Computed values

According to PBE0-D3(BJ)/SMD//B3LYP-D4, the oxidation of the Ge–Si bond in Ge(OSiH$_{3}$)$_{2}$(SiH$_{3}$)-SiH$_{3}$ (a cluster model of SiGe beneath its native oxide) by HO$_{2}$⁻ in aqueous solution (3 extra explicit H2O, [etchant] = 1 M, multistep oxidation pathway) (remark: this method missed its lab check; ωB97M-V's barriers for Ge and SiGe are far above those from measured etch rates) has a Gibbs energy of activation at 25 °C taken as the largest increase from the reactants or any preceding minimum of 28.0 kJ/mol and a log10 k (Eyring, per bond, k in s⁻¹, 25 °C, 1 M etchant) of 7.9.
At the r2SCAN+rVV10//rev-vdW-DF2 level, SiH$_{2}$OC(CH$_{3}$)(CHC(CH$_{3}$)(O))* → SiH$_{2}$* + acac* on Ru(0001) (acac: acetylacetonate) (remark: not checked against measurements) shows a Δ$_{r}$E for separately adsorbed species of -0.02 eV.
At the r2SCAN level, the Σ53 (720)[001] symmetric tilt grain boundary in fcc Al (remark: this method missed its lab check) shows a grain-boundary energy γ$_{GB}$ of 0.686 J/m² and an area-normalised excess volume of 0.44 Å.
At the LAK on r2SCAN geometries level, a Ga atom (bonded to 4 O at 1.83 to 1.91 Å) (the higher in coupling of 2 such) in a-InGaZnO (In:Ga:Zn = 1:2:1) (pristine structure from quench run 3) (remark: such values missed their lab check; a learned potential made the glass) shows a ⁷¹Ga NMR quadrupolar coupling parameter C_Q of 22.4 MHz.
According to r2SCAN ΔSCF on r2SCAN+rVV10 geometries, a Hf atom (in C13H17Hf; bonded to 11 C, and to O of the surface) of the adsorbed product of the step O-H* + Hf(MeCp)2Me(OMe) → O-Hf(MeCp)2Me* + MeOH on hydroxyl-covered monoclinic HfO$_{2}$($\bar{1}$11) with OH densities of 2.3 nm⁻² (terminal) and 2.3 nm⁻² (bridging) (adsorbate coverage of 0.76 per nm²) (remark: its lab check passed, but had no case like this; the product may have lower forms; less sure for a transition metal in a compound) has a Hf 4f7/2 BE shift from the substrate signal of -0.74 eV, an initial-state Hf 4f7/2 chemical shift referenced to the substrate signal of -0.54 eV and a Hf 4f7/2 core-level shift from the substrate line (final-state part only) of -0.20 eV.
According to HSE06 on r2SCAN geometries, a Zn atom (bonded to 5 O; 3.30 Å from the defect) at interstitial H (charge -1; as H on metal; nearest metals Ga at 1.6 Å, In at 2.2 Å, Zn at 3.2 Å, Zn at 3.3 Å and Zn at 3.3 Å) in a-InGaZnO (In:Ga:Zn = 3:1:2) (remark: such values missed their lab check; a learned potential made the glass; usually not the lowest form at this charge; the sign means little, as η is near 1) has a ⁶⁷Zn C_Q of -10.4 MHz.
At the r2SCAN level, a vacant O site next to an Al dopant on a Zr site in monoclinic ZrO$_{2}$ (net charge +1, at the O lattice position having 3 Zr atoms 2.05 to 2.16 Å away) shows an O Bader charge (one atom, 3.8 Å from the defect center) of -1.36 e, an O Bader charge (one atom, 5.0 Å from the defect center) of -1.35 e, an O Bader charge (one atom, 5.1 Å from the defect center) of -1.34 e, an O Bader charge (one atom, 5.3 Å from the defect center) of -1.33 e and a Zr Bader charge (one atom, 5.8 Å from the defect center) of 2.67 e.
At the HSE06 ΔSCF on r2SCAN geometries level, an O atom (of a hydroxyl; neighbours Zn at 2.05 Å (which has 4 O), Zn at 2.05 Å (4 O), Ga at 2.19 Å (5 O); H at 0.977 Å; 0.98 Å from the defect) at interstitial H (charge +1; as a hydroxyl; nearest metals Zn at 2.4 Å, Zn at 2.4 Å, Zn at 2.5 Å, Ga at 2.6 Å and Ga at 2.7 Å) in a-GaZnO (Ga:Zn = 1:1) (remark: a learned potential made the glass; includes a lasting rearrangement of the glass; without the cell's charged background, about 0.2 eV higher per unit of positive charge) shows an O 1s core-level shift (CLS) from the mean O binding energy in the pristine film of 1.05 eV.